Compound; Symmetry; Case; Theory; Remark; Result
the reaction SiHCl3* → SiHCl2* + Cl* on Ni/Si-terminated NiSi(111) precovered with 1.3 iPr-amd per nm²; -; 1.54 nm² cell, iPr-amd: N,N'-diisopropylacetamidinate; RPBE//rev-vdW-DF2; a lower path, on which other bonds change too, may exist; "reverse activation energy relative to the separately adsorbed products 2.49 eV; energy of the activated complex relative to the reactant in the gas phase 2.22 eV"
ordered In₀.₂₅Al₀.₇₅P; #215; boron interstitial, an ordered alloy, in the growth that favours it most, with chemical potentials relative to the elements of -0.25 eV for B; r2SCAN with HSE06 band edges; "a lower state may be missing; an unsure finite-size correction; not checked against measurements"; defect formation energy of the +3 charge state for EF at the valence band edge 1.58 eV
Cl-covered Ta(110) (4.9 Cl atoms per nm² on the terrace); -; etch step *TaO + *Cl → TaOCl(g) (the Ta is an adatom, and takes Cl from the terrace), 1.23 nm² cell; rev-vdW-DF2//r2SCAN+rVV10; "not checked against measurements; its electronic state is in doubt; other bonds change too; the open-shell product is less sure"; "ΔEr for forming the separated products 5.32 eV; product desorption energy 5.39 eV; energy cost of releasing the gaseous product from its lowest adsorbed form found 5.55 eV"
MgO; -; substitutional titanium on the magnesium site adjacent to substitutional fluorine on the oxygen site, charge 0, spin 3/2, about Cs symmetry, nucleus: O with 5 Mg at 2.00 to 2.11 Å and 1 Ti at 2.22 Å, 2.22 Å from the atom with the most spin, mean of 2 alike; HSE06; -; "smallest-magnitude principal value of the ¹⁷O hyperfine tensor -3.70 MHz; ¹⁷O principal hyperfine coupling constant (middle by magnitude) -7.62 MHz; principal component of A(¹⁷O) with the largest absolute value -9.44 MHz; core correction A1c to the ¹⁷O Fermi-contact hyperfine coupling 1.50 MHz"
GaSb; -; hydrogen interstitial adjacent to antisite gallium on the antimony sublattice, charge -1; r²SCAN; -; ⟨q_Bader⟩ over 3 Sb atoms at 4.7 Å from the defect centre -0.33 e
reaction Hf(CH3)2Cp2* → Hf(CH3)2(Cp)* + (Cp)* on Si-terminated HfSi(210) (axes b < c < a); -; -; RPBE//rev-vdW-DF2; DFT didn't follow the whole path; "reaction barrier measured from the adsorbed reactant 1.63 eV; energy of the activated complex relative to the reactant in the gas phase 1.67 eV"
Rh(110) with one Rh atom 1.2 Å below the surface replaced by Nb; -; -; rev-vdW-DF2; -; "Δz of Nb from the topmost clean-surface atoms (positive outward) -1.10 Å; deviation of the niobium atom from the regular lattice position 0.10 Å; distance from the niobium atom to its nearest rhodium neighbor 2.60 Å; q_Bader(Nb) 1.38 e; maximal displacement magnitude among host atoms 0.05 Å"
OH-functionalized amorphous Ta₂O₅ at 4.7 OH/nm²; -; etch step *Ta + *OH + HF(g) → *Ta-F + H2O(g) (HF turning OH into H2O), at a site with one Ta that starts bonded to O at 1.90, O at 1.90, O at 1.90, O at 2.04, O at 2.09 and O at 2.10 Å, 1.27 nm² cell; r2SCAN+rVV10; "one patch of a glass that a learned potential made; the surface is metastable, as it has a lower form"; "highest occupied level of the slab relative to the vacuum level before reaction -6.64 eV; position of the slab's lowest empty level prior to reaction, with the vacuum level set to zero -2.91 eV; E_HOMO − E_vac of the slab (after the step, any gaseous product desorbed) -6.95 eV; E_LUMO of the reacted slab (E_vac = 0, any gas product removed) -3.27 eV"
polar Pca2₁ Hf₀.₅Zr₀.₅O₂ containing Be on 3.12% of cation sites together with compensating O-site vacancies on 1.56% of O sites; -; (111) film at -2% biaxial strain, one quasi-random Zr16Hf15BeO63 cell, uniform polarization reversal with oxygen crossing the cation planes, through Pbcm; HSE06 on r2SCAN+rVV10 geometries; not checked against measurements; polarization reversal barrier 148.1 meV per formula unit
unsupported 6-cation-layer ZrO₂ (001) slab cleaved from the monoclinic P21/c phase; -; 2×1 cell, bare, doped with 1 Be for Zr and 1 O vacancy per 54 Å² cell, dopants in the second cation layer; r2SCAN+rVV10; "this method missed its lab check; the doped film is only metastable with the dopants in the middle"; segregation energy of Be from the film's middle, negative if favorable -0.673 eV per Be
reaction AlH3(N(CH3)3)* → AlH3* + N(CH3)3* on Al-terminated θ-CuAl2(001) precovered with 3.3 (Cp) per nm²; -; 1.83 nm² cell; harmonic transition-state theory on RPBE//rev-vdW-DF2; "the surface itself rearranges; an adsorbed state may be short-lived; the barrier may be far too high, as the path may not begin at the reactant's lowest pose; the saddle has no imaginary mode on a rigid slab; the layer rearranges into a higher form than its reference, and a lower one may exist; the search may have missed a lower arrangement of the layer; may be too fast, as any rise to the separated fragments isn't counted; the reactant is unbound in this method, so this means little"; "log₁₀ of the forward rate constant kf (s⁻¹) at 200 °C -0.7; log₁₀ of the forward rate constant kf (s⁻¹) at 300 °C 1.8; log₁₀ of the forward rate constant kf (s⁻¹) at 400 °C 3.5"
diamond(111):H at full coverage (one H per topmost C atom); -; ordered monolayer of the alkene C12H7F17 (C-H* + R-CH=CH2 → C-CH2CH2R*, R = 1H,1H,2H,2H-perfluorodecyl), 2.61 molecules per nm², 1 per cell; rev-vdW-DF2; "this kind of calculation missed its lab check; such changes were mostly too negative"; work function shift relative to the uncoated surface, from the vacuum potential step in the absence of band bending 0.28 eV